First-principles data

Within PBEsol ΔSCF on r²SCAN geometries, an Al atom (bonded to 5 O at 1.79 to 2.05 Å; 5.5 Å into the amorphous Al2O3 from the electrode's outer plane) in a stack of amorphous Al2O3 between W(110) electrodes (remark: atoms' shifts narrowly missed their lab check; one small model of the interface; the stack has a lower, rebuilt form; the shift's zero is unsure by a few tenths of an eV; the frozen core made Al's shifts 12% off in test molecules) is found to have a core-level Al 2p binding-energy shift (relative to the mean line 3 to 5.5 Å from the metal in the amorphous Al2O3) of 0.44 eV, an initial-state part of the Al 2p shift (relative to the mean line 3 to 5.5 Å from the metal in the amorphous Al2O3) of 0.43 eV and a final-state (screening) part of the Al 2p shift (relative to the mean line 3 to 5.5 Å from the metal in the amorphous Al2O3) of 0.01 eV.
the gas-phase reaction BiH2Et → BiH + C2H6 was studied in r²SCAN-D4//PBE0-D3(BJ) (remark: not checked against measurements; spin-orbit coupling is treated only roughly), where its reaction enthalpy at 298 K equals -27.6 kJ/mol.
Within r2SCAN, an In atom (neighbours O at 2.11, 2.14, 2.17, 2.26, 2.28 and 2.61 Å; nearest metal In at 3.22 Å; 4.19 Å from the defect) at an O vacancy (charge +1; the missing O was bonded to 4 In; nearest metals In at 2.2 Å, In at 2.2 Å, In at 2.3 Å, In at 2.7 Å and In at 3.8 Å) in amorphous In-Ga-Zn-O (In:Ga:Zn = 4:1:1) (remark: a learned potential made the glass; it may ionize in a larger cell; this form is never the stable one in HSE06) is found to have a net s spin on the atom (in its PAW sphere) of 0.007 electrons, a net p spin on the atom (in its PAW sphere) of 0.000 electrons and a net d spin on the atom (in its PAW sphere) of 0.001 electrons.
F occupying the oxygen site in amorphous 1:3:6 In-Ga-Zn oxide (site-averaged value) was studied in HSE06 (remark: a learned potential made the glass; not checked against measurements), where its reaction energy of filling the O vacancy (negative if favourable) (from ½F2, charge 0 when empty and +1 when filled, Fermi level at the conduction band minimum) equals -4.12 eV and its reaction energy of filling the O vacancy (negative if favourable) (from ½F2, charge +2 when empty and +1 when filled, Fermi level at the conduction band minimum) equals -4.60 eV.
The Ti interstitial (Ti_i) in baddeleyite (zirconia) (minimum-energy geometry along the jump path) was studied in r2SCAN (remark: a rival form or path lies close; not checked against measurements), where its lowest principal value of the elastic dipole (positive if it expands the crystal) (charge +4, Fermi level at the valence band top) equals 3.1 eV, its middle principal value of the elastic dipole (positive if it expands the crystal) (charge +4, Fermi level at the valence band top) equals 16.2 eV and its highest principal value of the elastic dipole (positive if it expands the crystal) (charge +4, Fermi level at the valence band top) equals 27.5 eV.
The O–O complex (O_i–O_i) in beta-silicon nitride (charge state -1, total spin 1/2, approximate point group C1) was studied in HSE06, where its net spin on all the N atoms equals 0.88 electrons, its net spin on all the O atoms equals 0.08 electrons and its net spin on all the Si atoms equals 0.04 electrons.
C-substituted Pca2₁ ZrO2, 3.12% of cation sites (stress-free, one Zr31CO64 SQS, monodomain, 1 = long axis, 3 = polarization direction with fluorite as the nonpolar reference) was studied in PBEsol (remark: not checked against measurements), where its piezoelectric constant d33 equals -1.6 pm/V, its piezoelectric constant d31 equals -2.3 pm/V, its piezoelectric constant d32 equals -2.9 pm/V, its piezoelectric constant d15 equals -3.0 pm/V, its piezoelectric constant d24 equals 8.6 pm/V and its piezoelectric constant d33,f of a clamped film (along c) equals -3.30 pm/V.
interstitial O at the asymmetric 52.2° grain boundary (3 -4 0)/(2 -11 10) (Σ75) in fcc Rh (site ranked 116 of 164 from the most stable by a learned potential, 0.92 solute atoms per nm²) was studied in r2SCAN (remark: not checked against measurements), where its segregation energy from its most stable site in bulk Rh (negative if bound) equals -0.37 eV.
Within optB88-vdW//rev-vdW-DF2, AlCu4 (P213) is found to have a harmonic enthalpy of formation at 298 K of -0.115 eV/atom.
the reaction MoCp(CO)2* → MoCp(CO)* + CO* on Mo(111) was studied in harmonic transition-state theory on rev-vdW-DF2 (remark: this method missed its lab check on barriers; the saddle has no imaginary mode on a rigid slab), where its log10 of the forward rate constant in s⁻¹ (200 °C) equals 10.4, its log10 of the forward rate constant in s⁻¹ (300 °C) equals 11.0, its log10 of the forward rate constant in s⁻¹ (400 °C) equals 11.4 and its log10 of the backward rate constant in s⁻¹ (300 °C, per site at unit coverages) equals 9.1.
Ce-substituted Pca2₁ ZrO2, 6.25% of cation sites ((001) film, 0% biaxial strain, one Zr30Ce2O64 SQS, lowest-barrier unconstrained switching path found, 32 f.u.) was studied in HSE06 on r²SCAN+rVV10 geometries (remark: not checked against measurements), where its switching barrier equals 31.5 meV per formula unit.
the aqueous complexation equilibrium MoO3(OH)⁻ + H⁺ + Cl⁻ = MoO3Cl⁻ + H2O was studied in ωB97M-V/C-PCM//B3LYP-D4 with no outer waters and a literature proton hydration energy (remark: not checked against measurements, and ωB97M-V/SMD's mean absolute error on binding constants is 8.1 log units), where its log10 of the equilibrium constant at 25 °C equals 2.0.
thermal ALD of RhAl on Al/Rh-terminated RhAl(110) from Rh(C2H4)2Cp, then AlCl3, then H2 (doses: 10 Pa for 2 s then 100 Pa for 10 s then 100 Pa for 10 s, with 5 s purges) was studied in a mean-field microkinetic model on rev-vdW-DF2 (worse than guessing on published processes) (remark: this model missed its lab check; the model has no sink for the precursor's carbon, so any that stays limits growth; self-limited growth, off the film's composition; not yet steady), where its net Al growth per cycle (100 °C) equals 0.00 atoms/nm² and its net Rh growth per cycle (100 °C) equals 0.54 atoms/nm².
polar orthorhombic (Pca21) ZrO2 with Al on 6.25% of the cation sites, compensating vacancies on 1.56% of the O sites and uncompensated vacancies on 1.56% of the O sites (stress-free, one quasi-random Zr30Al2O62 cell, single domain, axis 1 the long one and 3 along the polarization as counted from fluorite) was studied in r2SCAN (remark: not checked against measurements), where its piezoelectric constant d33,f of a clamped film (along c) equals -3.80 pm/V.
Within ωB97M-V//ωB97X-D3(BJ), ion-pair dissociation of gaseous MgCl into Mg⁺ and Cl⁻ by electron impact (remark: not checked against measurements) is found to have a thermochemical threshold energy at 0 K of 7.17 eV.
Interstitial Rh in wurtzite GaN (P63mc) (net spin 1 μB at charge +2 and 2 μB at charge +1) was studied in r2SCAN (remark: such values missed their lab check), where its relaxation energy (charge +2, from the geometry of charge +1) equals 0.73 eV, its Huang Rhys factor (charge +2, from the geometry of charge +1) equals 22, its effective phonon energy (charge +2, along the +2/+1 configuration coordinate) equals 28 meV, its relaxation energy (charge +1, from the geometry of charge +2) equals 0.77 eV, its Huang Rhys factor (charge +1, from the geometry of charge +2) equals 25 and its effective phonon energy (charge +1, along the +2/+1 configuration coordinate) equals 27 meV.
the gas-phase insertion WH2Cp2 + SiH2 → WH(SiH3)Cp2 was studied in PBE0-D3(BJ)//ωB97X-D3(BJ) (remark: the same calculation in ωB97M-V missed its lab check on activation energies), where its activation enthalpy at 298 K (from separated reactants, singlet path) equals -98.0 kJ/mol.
Within r²SCAN+rVV10//rev-vdW-DF2, the reaction CHC* → C2* + H* on Co/Si-terminated CoSi(100) (remark: the same calculation in rev-vdW-DF2 missed its lab check; the slab's lower magnetic state isn't used) is found to have an activation barrier from the adsorbed reactant of 0.72 eV.
Within r²SCAN+rVV10, the anatase polymorph of TiO2 ((001)-oriented film strained by 50% of its lattice mismatch with SrRuO3, I41/amd phase) (remark: not checked against measurements) is found to have a share of O in the valence band edge of 0.97 and a share of Ti in the conduction band edge of 0.98.
Within r²SCAN+rVV10//rev-vdW-DF2, HBr* dissociation into Br* and H* on the Si-terminated (10-11) surface of hexagonal MoSi2 (remark: not checked against measurements; the surface itself rearranges) is found to have a reaction energy (each species adsorbed separately) of -1.86 eV.
Hf0.5Zr0.5O2 (polar orthorhombic Pca2₁) doped with La on 6.25% of the cation sublattice and charge-balanced by vacancies on 1.56% of O sites (ε = -1% (biaxial), (111) film, Hf15Zr15La2O63 SQS supercell, uniform P reversal, oxygen moving across the cation planes via a Pbcm structure) was studied in r2SCAN (remark: the same calculation in r2SCAN+rVV10 missed its lab check; real films switch at far lower fields), where its intrinsic coercive field from the path's steepest slope (forward) equals 16.6 MV/cm and its intrinsic coercive field from the path's steepest slope (backward) equals 16.0 MV/cm.
The Al–vacancy complex (AlGa–VZn) in InGaZnO4 (IGZO) (P2/m) (Ga and Zn ordered in rows, charge -1, spin 1/2, about C1 symmetry, nucleus: O with 1 Ga at 1.90 Å and 1 Zn at 1.99 Å, with the most spin) was studied in r²SCAN on HSE06 geometries (remark: this charge is never the stable one), where its quadrupole coupling eQVzz/h of ¹⁷O equals -11.4 MHz and its net spin on the atom (in its Voronoi cell) equals 0.742 electrons.
P-toluidine adsorbed on amorphous SiO2 film surface with an areal OH density of 4.1/nm² (in-plane cell area 1.45 nm²) was studied in transition-state theory on HSE06-D3(BJ)//r²SCAN+rVV10 (remark: not checked against measurements; one patch of a glass that a learned potential made; the slab has a lower form), where its Arrhenius activation energy of molecular desorption (250 °C) equals 1.18 eV, its log10 of the rate constant of molecular desorption in s⁻¹ (150 °C) equals 4.5, its log10 of the rate constant of molecular desorption in s⁻¹ (250 °C) equals 7.2, its log10 of the rate constant of molecular desorption in s⁻¹ (350 °C) equals 9.0 and its log10 of the rate constant of molecular desorption in s⁻¹ (450 °C) equals 10.3.
Within ωB97M-V//ωB97X-D3(BJ), dissociative electron attachment to gas-phase ReOCl3 yielding ReCl3⁻ + O (remark: not checked against measurements; a ground state's spin is unsure) is found to have a thermochemical threshold energy at 0 K of 3.64 eV.
A Ga atom (neighbours O at 1.84, 1.86, 1.87, 1.88 and 2.14 Å; nearest metal Zn at 3.05 Å; 2.36 Å from the defect) at interstitial H (charge +1; as a hydroxyl; nearest metals Ga at 2.4 Å, In at 2.4 Å, Zn at 2.5 Å, Ga at 2.6 Å and Ga at 2.9 Å) in amorphous In-Ga-Zn-O (In:Ga:Zn = 2:3:1) was studied in HSE06 ΔSCF on r²SCAN geometries (remark: not checked against measurements; a learned potential made the glass; without the cell's charged background, about 0.2 eV higher per unit of positive charge), where its core-level Ga 2p binding-energy shift (relative to its element's mean in the defect-free film) equals 0.12 eV.
Within transition-state theory on r²SCAN+rVV10, the reaction P-O + HF → P-F + H-O of one molecule with one P-O bond in P-doped silica glass (PSG, atomic P/Si = 1/8, Si32P4O74 supercell) (at a representative 1.55 Å P–O bond, attacked P coordinated by 4 O, leaving O by 1 P and 1 Si, P–O–Si angle 147°) (remark: not checked against measurements; the glass is a bond-switching model; other bonds change too; the highest of 3 saddles; the H passes by way of another atom; a higher saddle may lie on the way; no tunnelling or back reaction) is found to have a log10 of the prefactor in s⁻¹ (including the zero-point term, 25 °C) of 13.3, a log10 of the rate constant in s⁻¹ (once the molecule is beside the bond, 400 °C) of 1.9, a log10 of the rate per bond in s⁻¹ (in equilibrium with the gas at 1 bar, 400 °C) of -1.0, a log10 of the prefactor in s⁻¹ (including the zero-point term, 400 °C) of 13.0, a log10 of the rate constant in s⁻¹ (once the molecule is beside the bond, 900 °C) of 6.6 and a log10 of the rate per bond in s⁻¹ (in equilibrium with the gas at 1 bar, 900 °C) of 1.7.
gaseous SnH3(NEt2) was studied in PBE0-D3(BJ), where its shortest Sn-H distance (centre to ligand) equals 1.707 Å, its longest Sn-H distance (centre to ligand) equals 1.719 Å, its Sn-N distance (centre to ligand) equals 2.038 Å, its intrinsic atomic orbital charge on the central Sn equals 0.79 e and its Bader charge on the central Sn equals 1.59 e.
Shear displacement of 1/2[110] across the (001) slip plane in Ag (silver) (Fm-3m) was studied in RPBE on r²SCAN geometries (remark: not checked against measurements), where its unstable stacking fault energy (relaxed only along the normal) equals 359 mJ/m².
Within TASK, a Si dangling bond (backed by three Si) near the interface of HfO2/nitrided SiO2 on Si(001) (interface 4 (lower Si(001) face in contact with SiO2), 0.5 Å into the Si) (remark: one site in one model; the same calculation in HSE06 failed its lab check) is found to have an effective correlation energy U (charge 0) of 0.87 eV.
Within r2SCAN, Cu substituting for Al at the (211) twin boundary in θ-CuAl2 (solute coverage 2.71 atoms/nm²) (remark: may include another fault beside the boundary) is found to have a shortest Cu-Al distance of 2.44 Å, a shortest Cu-Cu distance of 2.45 Å, a Bader charge of the Cu solute of -0.88 e and an expansion normal to the boundary, relative to the clean one of -0.08 Å.
W on Si's site in 4H-SiC (P63mc) (4H polytype, charge -1, spin 3/2, on the hexagonal site of Si, about C3v symmetry, nucleus: Si with 4 C at 1.85 to 1.90 Å, 3.11 Å from the atom with the most spin, mean of 6 alike) was studied in PBEsol on HSE06 geometries (remark: a mean over unlike nuclei or directions; the isotropic part lacks core polarization), where its isotropic ²⁹Si hyperfine coupling a equals -17.1 MHz and its axial ²⁹Si hyperfine coupling b (A∥ = a + 2b) equals -0.83 MHz.
Within HSE06 ΔSCF, an added F atom (bonded to 1 Zn at 2.05 Å and 1 In at 2.19 Å with an angle of 107°; 1.1 Å into the amorphous InGaZnO4 from the interface) at an O vacancy with added 2 F (charge 0; 2.0 Å into the amorphous InGaZnO4 from the interface) in a stack of model 2 of an amorphous SiO2 film on amorphous InGaZnO4 (remark: atoms' shifts narrowly missed their lab check; one small model of the interface) is found to have a core-level F 1s binding energy (from the valence band maximum of amorphous InGaZnO4, calibrated to one measured line) of 682.18 eV.